MnNiSeS3 [Cm] by PET-OMat-S (machine-learned potential) (remark: doubtful: it includes the strain energy of another functional's geometry) => formation energy referenced to the C2/m phases of MnNiS4 and MnNiSe4 5.367 meV per atom